{"formula": "wurtzite aluminum nitride", "sg": "P63mc", "case": "pair made of a Zr substitutional on Al and a Ca substitutional on Al, charge 0", "xc": "DFT-r2SCAN", "remark": "such values missed their lab check", "initial-state N 1s binding-energy shift from the perfect crystal (one atom 1.4 Å from the defect's centre) [eV]": -0.21, "initial-state N 1s binding-energy shift from the perfect crystal (one atom 2.1 Å from the defect's centre) [eV]": 0.39, "initial-state N 1s binding-energy shift from the perfect crystal (mean over 2 atoms 2.7 Å from the defect's centre) [eV]": -0.99, "initial-state N 1s binding-energy shift from the perfect crystal (mean over 2 atoms 3.2 Å from the defect's centre) [eV]": 0.28, "initial-state N 1s binding-energy shift from the perfect crystal (one atom 3.7 Å from the defect's centre) [eV]": -0.77, "initial-state N 1s binding-energy shift from the perfect crystal (one atom 4.2 Å from the defect's centre) [eV]": 0.72}
{"formula": "wurtzite GaN", "sg": "P63mc", "case": "Cd on Ga's site next to interstitial Li, charge 0", "xc": "DFT-r2SCAN", "remark": "such values missed their lab check", "initial-state N 1s binding-energy shift from the perfect crystal (mean over 2 atoms 1.7 Å from the defect's centre) [eV]": -0.31, "initial-state N 1s binding-energy shift from the perfect crystal (one atom 2.7 Å from the defect's centre) [eV]": 0.21, "initial-state N 1s binding-energy shift from the perfect crystal (one atom 2.8 Å from the defect's centre) [eV]": 0.28, "initial-state N 1s binding-energy shift from the perfect crystal (one atom 2.9 Å from the defect's centre) [eV]": -0.61, "initial-state N 1s binding-energy shift from the perfect crystal (one atom 3.0 Å from the defect's centre) [eV]": -0.52, "initial-state N 1s binding-energy shift from the perfect crystal (mean over 2 atoms 3.7 Å from the defect's centre) [eV]": 0.14}